DFT results

An ultrathin sheet of WSSe [Pnnm] (2 layers) was studied in mTASK, where its CBM effective mass equals 0.29 mₑ.
Within DFT-LDA, Pb7S3Se4 [C2/m] (remark: doubtful: the gap is so narrow that the bands may be inverted) is found to have a CBM effective mass of 0.11 mₑ.
ZrTeS4 [P2/m] was studied in EV93 (remark: doubtful), where its CBM effective mass equals 0.72 mₑ.
Cs2AcBiTe4 [P2/m] was studied in HSE06 hybrid DFT (remark: doubtful), where its CBM effective mass equals 0.27 mₑ.
Within r2SCAN meta-GGA, In4Al2P3SbAs2 [R3] is found to have a CBM effective mass of 0.12 mₑ.
Ba2AgSbO6 [I4/m] was studied in vdW-DF-cx, where its CBM effective mass equals 2.34 mₑ.
Within rev-vdW-DF2, ScGeBiTe4 [R3m] is found to have a CBM effective mass of 0.50 mₑ.
Within r2SCAN meta-GGA, Ba6As4BiSb [P31m] is found to have a CBM effective mass of 0.29 mₑ.